an intermediate in the gas-phase addition of BH$_3$ to MoO$_2$Br$_2$ to form MoH(O)(BH$_2$O)Br$_2$ (singlet spin state, old bonds retained alongside the new) was studied in PBE0-D3(BJ)//ωB97X-D3(BJ) (remark: not checked against measurements), where its enthalpy relative to the separated reactants at 298 K equals -95.8 kJ/mol.